First-principles data

AlSc3N4 in Pm-3m; PBE (remark: doubtful: it includes the strain energy of another functional's geometry); energy of mixing ΔE_mix (reference states: ScN and AlN, both in space group Fm-3m) 114.4 meV atom⁻¹